DFT results

1. monoclinic ZrO2, (Ga_Zr + Ga_Zr) complex, charge -1, spin 1/2, about C1 symmetry, nucleus: O with 1 Ga at 1.91 Å and 2 Zr at 2.17 to 2.22 Å, 2.5 Å from the atom with the most spin: r2SCAN on HSE06 geometries (remark: this charge is never the stable one) quadrupole coupling eQVzz/h of ¹⁷O -3.69 MHz, net spin on the atom (in its Voronoi cell) 0.148 electrons
2. sodium- and gallium-codoped wurtzite ZnO, with 8.33% and 8.33% of cation sites occupied, respectively, zero external stress, single Zn40Na4Ga4O48 SQS cell, concerted ferroelectric switching via layered hexagonal geometry: HSE06 on r2SCAN+rVV10 geometries computed band gap (at the transition state) 2.50 eV
3. rock salt Zn0.67Mg0.33O with Se on 2.08% of the anion sites, stress-free, one quasi-random Zn32Mg16O47Se cell: HSE06 on r2SCAN+rVV10 geometries (remark: this method missed its lab check) computed band gap (counting any defect levels) 3.04 eV
4. amorphous InGaZnO4 with 6.9 OH per nm², O atom (in C4H13N2OSn; bonded to H and Sn; donating an H bond to O) of the adsorbed product of the step O-Sn(NMe2)3* + H2O → O-Sn(NMe2)2(OH)* + HNMe2 (earlier: Sn(NMe2)4 binds at O-H and loses NMe2 as HNMe2), coverage 0.86 per nm²: r2SCAN ΔSCF on r2SCAN+rVV10 geometries (remark: its lab check passed, but had no case like this; one small patch, and a learned potential made the glass; the surface is metastable, as it has a lower form; the product may have lower forms) core-level O 1s binding energy (from the vacuum level of the adsorbate-free surface, calibrated to one measured line) 535.33 eV, core-level O 1s binding-energy shift (relative to the substrate's own line) 0.78 eV, initial-state part of the O 1s shift (relative to the substrate's own line) -0.43 eV, final-state (screening) part of the O 1s shift (relative to the substrate's own line) 1.21 eV